Simulation summary

| crystal | symmetry | system | functional | result |
|---|---|---|---|---|
| CrLiRu2 | Fm-3m | biaxially strained by -1% in the (001) plane | WC | density of states N(E) averaged over approximately EF ± 0.2 eV 0.805 states/eV per atom; average vF 3.489 10⁵ m/s |
| LiNiAl2 | Fm-3m | - | PBEsol | formation energy -0.5 eV/atom |